* pristine Mo(110), reaction [C6H17N2Si]* + Mo(CO)6 → [C6H17N2Si]Mo(CO)5* + CO at a full inhibitor layer of bis(dimethylamino)dimethylsilane (bound by SiMe2(NMe2)2 → SiC6H17N2* + ½ H2; 2.0 per nm²), 1.54 nm² cell: optB88-vdW//r2SCAN+rVV10 (remark: not checked against measurements; other bonds change too) reaction energy (from the separated reactants to the adsorbed products) 0.06 eV, reaction energy (from the separated reactants to the separated products) 0.29 eV
* NH3* → NH2* + H* on acac-precovered Ru(0001) (1.9 acac/nm²), 1.59 nm² cell, acac: acetylacetonate: rev-vdW-DF2 (remark: not checked against measurements) reaction energy (each species adsorbed separately) 0.31 eV